Calculated properties

## CHCHCHCHC(ads) → CHCCHCHC(ads) + H(ads) on the Ru(10-11) surface
RPBE//rev-vdW-DF2 results
remark: not checked against measurements
energy change of the surface reaction, each species adsorbed on its own: -0.10 eV

## MoO2(CH3)Cl* dissociation into MoO2Cl* and CH3* on Mo(111)
rev-vdW-DF2 results
remark: this method puts whole depositions too far uphill
energy change of the surface reaction, each species adsorbed on its own: -0.33 eV